Calculated properties

Calculations on AuPd2RhMg4 in No. 166 (+1% [0001] uniaxial strain) with r²SCAN yield a density of electronic states g(E) within roughly 0.2 eV on either side of the Fermi level of 0.401 states/eV per atom, an E_strain of 0.763 meV per atom and a longitudinal stress in uniaxial tension (+) or compression (−) of 1.548 GPa.
Calculations on PtPdZn in I4mm with DFT-LDA yield a density of electronic states g(E) within roughly 0.2 eV on either side of the Fermi level of 0.366 states/eV per atom and a ⟨vF⟩ of 8.227 10⁵ m/s.
With HSE, we obtain for Ni7Fe in No. 225 a density of electronic states g(E) within roughly 0.2 eV on either side of the Fermi level of 0.354 states/eV per atom, a spin polarization around the Fermi energy of -36.76 % and a highest spin moment of any atom of 3.509 Bohr magnetons.
With HSE, we obtain for TiZn2Sn in P4/mmm a density of electronic states g(E) within roughly 0.2 eV on either side of the Fermi level of 0.247 states/eV per atom, a ⟨vF⟩ of 7.495 10⁵ m/s, a G_Hill of 62.39 GPa, a Hill Young's modulus EH of 155.4 GPa, an elastic stiffness c11 of 194.3 GPa and an elastic stiffness c12 of 69.62 GPa.
With optB86b-vdW, we obtain for SbO2At in Cmcm (-2% biaxial strain in the (001) plane) a density of electronic states g(E) within roughly 0.2 eV on either side of the Fermi level of 0.311 states/eV per atom.
With HSE, we obtain for NbSiBi in No. 129 a density of electronic states g(E) within roughly 0.2 eV on either side of the Fermi level of 0.182 states/eV per atom, a G_Hill of 94.78 GPa, a Hill Young's modulus EH of 228.4 GPa, an elastic stiffness c11 of 240.8 GPa, an elastic stiffness c12 of 84.77 GPa and an elastic stiffness c13 of 77.08 GPa.
Calculations on W3Mo in P4/nmm with HSE (remark: doubtful) yield a density of electronic states g(E) within roughly 0.2 eV on either side of the Fermi level of 0.362 states/eV per atom.
Calculations on Zn2TiSi in No. 123 (+1% biaxial strain parallel to (001)) with r²SCAN yield a density of electronic states g(E) within roughly 0.2 eV on either side of the Fermi level of 0.276 states/eV per atom, a ⟨vF⟩ of 6.656 10⁵ m/s, an E_strain of 2.457 meV per atom and a mean in-plane stress σ∥ (positive = tensile) of 2.710 GPa.
With HSE, we obtain for ordered Sn0.5Ge0.5 in No. 216 a density of electronic states g(E) within roughly 0.2 eV on either side of the Fermi level of 0.007 states/eV per atom.
With r2SCAN+D3(BJ), we obtain for MoSbBi in I4/mmm (at 1 GPa) a density of electronic states g(E) within roughly 0.2 eV on either side of the Fermi level of 0.513 states/eV per atom.
Calculations on PtSr2Ge in No. 38 with OFR2 yield a density of electronic states g(E) within roughly 0.2 eV on either side of the Fermi level of 0.581 states/eV per atom and a ⟨vF⟩ of 3.587 10⁵ m/s.
Calculations on Pt3Au in P-6m2 with WC yield a density of electronic states g(E) within roughly 0.2 eV on either side of the Fermi level of 1.389 states/eV per atom and a ⟨vF⟩ of 3.469 10⁵ m/s.
With r²SCAN, we obtain for Zr2O in No. 164 a density of electronic states g(E) within roughly 0.2 eV on either side of the Fermi level of 0.296 states/eV per atom and a ⟨vF⟩ of 5.626 10⁵ m/s.
With BEEF-vdW, we obtain for InAu3Zr4 in No. 123 a density of electronic states g(E) within roughly 0.2 eV on either side of the Fermi level of 1.059 states/eV per atom.
With HSE, we obtain for SnPbAs2 in No. 122 (using the CdSnAs2 cell parameters) a density of electronic states g(E) within roughly 0.2 eV on either side of the Fermi level of 0.188 states/eV per atom.
With optB88-vdW, we obtain for Al2Pd5La in No. 139 a density of electronic states g(E) within roughly 0.2 eV on either side of the Fermi level of 0.301 states/eV per atom.
Calculations on Lu3MgC in No. 221 with WC+SOC yield a density of electronic states g(E) within roughly 0.2 eV on either side of the Fermi level of 1.208 states/eV per atom.
Calculations on VWCN in P3m1 (+0.8% uniaxial strain along [11-20]) with r²SCAN yield a density of electronic states g(E) within roughly 0.2 eV on either side of the Fermi level of 0.185 states/eV per atom, a ⟨vF⟩ of 2.801 10⁵ m/s, an E_strain of 1.115 meV per atom and a longitudinal stress in uniaxial tension (+) or compression (−) of 4.666 GPa.
With r2SCAN+SOC, we obtain for SnCu4Te4 in No. 121 a density of electronic states g(E) within roughly 0.2 eV on either side of the Fermi level of 0.352 states/eV per atom.
Calculations on La2GaAl2Ge in P-6m2 (-0.5% biaxial strain in the (0001) plane) with GGA-PBEsol yield a density of electronic states g(E) within roughly 0.2 eV on either side of the Fermi level of 0.442 states/eV per atom, an E_strain of 0.694 meV per atom and a mean in-plane stress σ∥ (positive = tensile) of -0.920 GPa.
With GGA-PBEsol, we obtain for ditungsten boride (W2B) in No. 140 (+4.5% [100] uniaxial strain) a density of electronic states g(E) within roughly 0.2 eV on either side of the Fermi level of 0.577 states/eV per atom, an E_strain of 30.11 meV per atom and a longitudinal stress in uniaxial tension (+) or compression (−) of 16.92 GPa.
Calculations on In6Ir in No. 123 (4 GPa) with HISS (remark: doubtful) yield a density of electronic states g(E) within roughly 0.2 eV on either side of the Fermi level of 0.393 states/eV per atom.
Calculations on AgPd7 in No. 225 with rev-vdW-DF2 (remark: doubtful) yield a density of electronic states g(E) within roughly 0.2 eV on either side of the Fermi level of 1.563 states/eV per atom.
With WC, we obtain for Zn2MgLa in No. 38 a density of electronic states g(E) within roughly 0.2 eV on either side of the Fermi level of 0.560 states/eV per atom and a ⟨vF⟩ of 3.811 10⁵ m/s.